## Zr3Ni8Zn in R3m
r2SCAN meta-GGA results
color coordinate L*: 81
CIE 1976 a* coordinate: 1
b* coordinate in CIELAB colour space: 3
CIELAB chroma C*: 3

## Ca3Au2Zn3 in Cmcm
r2SCAN meta-GGA results
color coordinate L*: 84
CIE 1976 a* coordinate: -2
b* coordinate in CIELAB colour space: 5
CIELAB chroma C*: 5